Computed values

HSE06 (partly with r²SCAN force constants) + T-matrix and Boltzmann transport gives palladium at the silicon position (Pd_Si) in 4H-SiC (4H structure, h site of the Si sublattice, defect charge +2, 1 × 10^20 defects per cm³, scattering by free carriers omitted) (remark: the same calculation in r2SCAN missed its lab check on dopants that give free carriers; the defect's scattering is probably a little low; from a small supercell, whose images affect the defect strongly) a lattice thermal conductivity perpendicular to the c axis at 300 K of 177 W/(m·K) and a κL ∥ c at 300 K of 155 W/(m·K).